DFT results

Compound; Symmetry; Case; Method; Result
Ti3NbCu2; P4/mmm; +2.4% biaxial strain in the (100) plane; GGA-PBEsol; mean atomic volume 14.8 Å³ per atom
orthorhombic YSbS; Pmmn, no. 59; using the YAsS cell parameters; GGA-PBEsol; "DOS near EF (about ±0.4 eV) 0.093 states/eV per atom; G_Hill 68.13 GPa; modulus of elasticity (Hill average) 176.0 GPa; νH 0.292; longitudinal sound velocity vl (polycrystalline) 5.887 km s⁻¹; transverse elastic wave velocity in the polycrystal 3.192 km s⁻¹"